* wurtzite aluminium nitride, nearest-neighbor V_{Al}–Zr_{Al} pair, charge 0, spin 1, about Cs symmetry, nucleus: Al with 4 N at 1.87 to 1.89 Å, 1.87 Å from the atom with the most spin, mean of 2 alike, the higher in isotropic coupling's size of 2 such: DD-PBE0 on HSE06 geometries ²⁷Al C_Q 3.01 MHz, site spin magnetisation (Voronoi-cell integration) 0.000 electrons
* alpha-aluminum(III) oxide, nearest-neighbor Hf_{Al}–Ca_{Al} pair, charge +1, spin 1/2, about C1 symmetry, nucleus: Al with 6 O at 1.79 to 2.18 Å, 2.18 Å from the atom with the most spin: DD-PBE0 on HSE06 geometries ²⁷Al C_Q -6.81 MHz, site spin magnetisation (Voronoi-cell integration) -0.008 electrons